HSE06+D3(BJ) predicts that a W vacancy (V_W) close to the interface between amorphous HfO$_2$ and the underlying monolayer WSe$_2$ (3.2 Å into the monolayer WSe2 from interface 2, at a site bonded to 6 Se, Fermi level at the VBM of monolayer WSe2, against bcc W) (remark: one site in one model; the carrier is trapped on other atoms nearby; a hybrid's energy for a metal is a doubtful reference; not checked against measurements) has a ΔH$_f$ (q = -1) of 6.15 eV. HSE06 gives interstitial O near the interface of SiO$_2$ on the polar faces of Al$_{0.25}$Ga$_{0.75}$N (0.4 Å into the amorphous SiO2 from interface 2, the N face, (000-1), of Al0.25Ga0.75N against SiO2, bonded to 1 N + 1 Si at charge +1, bonded to 1 Al + 1 Ga + 1 Si at charge -2, Fermi level at the VBM of Al0.25Ga0.75N, against O2 molecules) (remark: one site in one model; not converged with the cell's size; not checked against measurements) a ΔH$_f$ (q = -2) of 6.16 eV. optB88-vdW//rev-vdW-DF2 predicts that CH$_3$N(CH)CH$_3$ adsorbed on the Al/Ru-terminated RuAl(110) surface (remark: the same calculation in rev-vdW-DF2 missed its lab check) has an E$_{form}$ (ref. CH$_4$(g), NH$_3$(g), H$_2$(g)) of 2.23 eV. HSE06 gives interstitial oxygen near the interface between Si$_4$O$_5$N$_2$ and Si(001) (2.7 Å into the amorphous Si4O5N2 from interface 1, bonded to 1 N + 1 Si at charge 0, bonded to 2 Si at charge -2, Fermi level at the VBM of Si, against O2 molecules) (remark: one site in one model; not converged with the cell's size; not checked against measurements) a ΔH$_f$ (q = -1) of 0.63 eV. rev-vdW-DF2 gives CH$_3$CNCH adsorbed on the Co/Si-terminated CoSi$_2$(110) surface (remark: this method missed its lab check) an E$_{form}$ (ref. CH$_4$(g), NH$_3$(g), H$_2$(g)) of 3.21 eV. r2SCAN+rVV10//rev-vdW-DF2 predicts that atomic H adsorbed on Si-terminated TaSi2(10-12) precovered with 7.9 CH3 per nm² (1.53 nm² cell) (remark: the same calculation in rev-vdW-DF2 missed its lab check on clean surfaces; the surface itself rearranges; the layer has a lower arrangement that the search missed) has a formation energy referenced to gas-phase H$_2$ of -0.85 eV and a ΔΔE_ads vs. clean surface (positive = weaker binding) of -0.39 eV. RPBE//rev-vdW-DF2 predicts that AlH(iPr-amd) adsorbed on Al-terminated NiAl(100) (iPr-amd: N,N'-diisopropylacetamidinate) (remark: the same calculation in rev-vdW-DF2 missed its lab check) has an energy of formation from Al(s), CH$_4$(g), NH$_3$(g) and H$_2$(g) of 7.27 eV. r²SCAN gives a C vacancy near the interface of SiO$_2$ on the (1$\bar{1}$00) face of 4H-SiC (0.2 Å into the 4H-SiC from interface 2, at a site bonded to 1 O + 3 Si, Fermi level at the VBM of 4H-SiC, against graphite) (remark: one site in one model; the defect moves or rebonds away from this site; not checked against measurements) a ΔH$_f$ (q = +2) of -2.11 eV. r²SCAN gives interstitial O near the interface of amorphous Al2O3 on amorphous In3GaZn2O8 (2.6 Å into the amorphous In3GaZn2O8 from interface 2, bonded to 1 O + 1 Zn at charge +1, bonded to 1 Ga + 1 In + 1 Zn at charge -2, Fermi level at the VBM of amorphous In3GaZn2O8, against O2 molecules) (remark: one site in one model; its depth differs with its charge; not checked against measurements) a ΔH$_f$ (q = -1) of 1.21 eV and a ΔH$_f$ (q = -2) of 1.75 eV. RPBE//rev-vdW-DF2 predicts that atomic H on tetragonal-phase MoSi$_2$(112), Si termination, precovered by 7.3 H per nm² (simulation cell of 1.65 nm² in the surface plane) (remark: the same calculation in rev-vdW-DF2 missed its lab check on clean surfaces) has a formation energy referenced to gas-phase H$_2$ of -0.16 eV. rev-vdW-DF2 predicts that Zr(CH3CH(CH2)CH3)Cp2Cl adsorbed on Al-terminated D023-ZrAl3(110) (remark: this method missed its lab check) has an energy of formation from Zr(s), CH$_4$(g), HCl(g) and H$_2$(g) of 9.62 eV. RPBE//rev-vdW-DF2 predicts that COOH on Ru(0001) with 3.1 Me-amd nm⁻² preadsorbed (1.59 nm² cell, Me-amd: N,N'-dimethylacetamidinate) (remark: the same calculation in rev-vdW-DF2 missed its lab check on clean surfaces) has an E$_{form}$ (ref. H$_2$O(g), CH$_4$(g), H$_2$(g)) of 2.72 eV. r²SCAN gives hydrogen interstitial (H_i) in amorphous In-Hf oxide with In:Hf = 5:1 (mean over sites, Fermi level at the conduction band minimum, against ½H$_2$) (remark: a learned potential made the glass; not checked against measurements) a charged-state formation energy (q = +1) of -0.76 eV and a formation energy of the defect with charge -1 (non-hydride configurations excluded at charge -1) of 1.27 eV. HSE06 gives interstitial O in amorphous In-Ga-Zn oxide (In:Ga:Zn = 10:1:1) (at a site where it rests at charge 0 as a peroxide ion, with O bonded to Ga at 1.86 Å, In at 2.40 Å, and O bonded to Zn at 2.19 Å, In at 2.20 Å, In at 2.22 Å, Fermi level at the conduction band minimum, against ½O2) (remark: a learned potential made the glass; not checked against measurements, and a related check on crystals missed; one site in one model; a lower form exists) a charged-state formation energy (q = -2) of -0.82 eV. HSE06 gives substitutional F on the O site in amorphous In-Zn-O (In:Zn = 1:2) (E$_F$ = E$_C$, relative to ½F$_2$ and ½O$_2$, O site bonded in the pristine host to Zn at 1.92, 1.99 and 2.08 Å and In at 2.10 Å) (remark: a learned potential made the glass; not checked against measurements; one site in one model) a charged-state formation energy (q = +1) of -1.29 eV. optB88-vdW//rev-vdW-DF2 gives H adsorbed on the Al/Sc-terminated (111) surface of Al$_3$Sc with 5.2 preadsorbed I atoms per nm² (simulation cell of 1.16 nm² in the surface plane) (remark: the same calculation in rev-vdW-DF2 missed its lab check on clean surfaces) a formation energy referenced to gas-phase H$_2$ of -0.32 eV and a ΔΔE_ads vs. clean surface (positive = weaker binding) of 0.11 eV.